HSE06 on r2SCAN geometries run on amorphous gallium zinc oxide with an atomic Ga:Zn ratio of 1:1, Zn atom (bonded to 4 O and 1 H; to 4 O without the defect; 1.73 Å from the defect) at an O vacancy with one H 2.2 Å away (charge -1; as H on metal; the missing O was bonded to 2 Ga and 2 Zn; the metals nearest to the vacant site are Ga at 1.4 Å, Ga at 1.6 Å, Zn at 2.1 Å, Zn at 2.6 Å and Zn at 2.7 Å) (remark: such values missed their lab check; a learned potential made the glass; metals trap two of the electrons; the sign means little, as η is near 1) finished: quadrupole coupling C_Q of ⁶⁷Zn = -13.7 MHz
DFT (r2SCAN) run on amorphous 1:1:2 indium-gallium-zinc oxide, Zn atom (bonded to 4 O at 1.90 to 2.03 Å) (the higher in coupling of 2 such), no defects, quench #8 (remark: such values missed their lab check; a learned potential made the glass) finished: quadrupole coupling C_Q of ⁶⁷Zn = -17.5 MHz, field-gradient asymmetry η = 0.55
HSE06 on r2SCAN geometries run on amorphous indium zinc oxide with an atomic In:Zn ratio of 1:2, Zn atom (neighbours O at 1.92, 2.01, 2.14 and 2.25 Å; H at 1.69 Å; nearest metal Zn at 2.80 Å; 1.69 Å from the defect) at an O vacancy holding one H (charge +1; as H on metal; the missing O was bonded to 1 In and 3 Zn; nearest metals Zn at 1.7 Å, Zn at 2.0 Å, Zn at 2.3 Å, In at 2.8 Å and In at 3.1 Å) (remark: such values missed their lab check; a learned potential made the glass; includes a lasting rearrangement of the glass) finished: quadrupole coupling C_Q of ⁶⁷Zn = -23.7 MHz, field-gradient asymmetry η = 0.59
DFT (r2SCAN) run on amorphous 2:1:3 indium-gallium-zinc oxide, Zn atom (bonded to 4 O and 1 H; to 4 O without the defect; 2.18 Å from the defect) at an O vacancy with one H 2.6 Å away (charge -1; as H on metal; the missing O was bonded to 3 In and 1 Zn; the metals nearest to the vacant site are In at 1.8 Å, Zn at 2.3 Å, In at 2.3 Å, In at 2.6 Å and Zn at 2.8 Å) (remark: such values missed their lab check; a learned potential made the glass; it may ionize in a larger cell; metals trap two of the electrons, and in HSE06 such forms are almost never as stable as charge +1) finished: quadrupole coupling C_Q of ⁶⁷Zn = -14.5 MHz, field-gradient asymmetry η = 0.35
DFT (r2SCAN) run on amorphous 2:1:2 indium-gallium-zinc oxide, Zn atom (bonded to 4 O at 1.94 to 2.08 Å), no defects, quench #7 (remark: such values missed their lab check; a learned potential made the glass) finished: quadrupole coupling C_Q of ⁶⁷Zn = -25.2 MHz, field-gradient asymmetry η = 0.85
DFT (r2SCAN) run on amorphous Ga-Zn oxide (Ga:Zn = 1:5), Zn atom (with a share of the trapped electrons; neighbours O at 1.94 and 2.19 Å; nearest metal Zn at 2.51 Å; 3.98 Å from the defect) at interstitial H (charge -1; as a hydroxyl; nearest metals Zn at 2.3 Å, Zn at 2.5 Å, Zn at 2.8 Å, Zn at 3.0 Å and Zn at 3.4 Å) (remark: such values missed their lab check; a learned potential made the glass; metals trap two of the electrons, and in HSE06 such forms are almost never as stable as charge +1; includes a lasting rearrangement of the glass) finished: quadrupole coupling C_Q of ⁶⁷Zn = 35.3 MHz, field-gradient asymmetry η = 0.83
HSE06 on r2SCAN geometries run on amorphous In-Zn oxide (In:Zn = 1:3), Zn atom (bonded to 4 O; 3.11 Å from the defect) at interstitial H (charge -1; as H on metal; nearest metals Zn at 1.5 Å, Zn at 1.8 Å, Zn at 2.1 Å, Zn at 2.7 Å and Zn at 3.1 Å) (remark: such values missed their lab check; a learned potential made the glass; usually not the lowest form at this charge; the sign means little, as η is near 1) finished: quadrupole coupling C_Q of ⁶⁷Zn = 14.8 MHz
HSE06 on r2SCAN geometries run on amorphous In-Ga-Zn oxide (In:Ga:Zn = 4:1:1), Zn atom (bonded to 4 O at 1.97 to 2.08 Å), defect-free, quenched sample 5 (remark: such values missed their lab check; a learned potential made the glass) finished: quadrupole coupling C_Q of ⁶⁷Zn = -14.1 MHz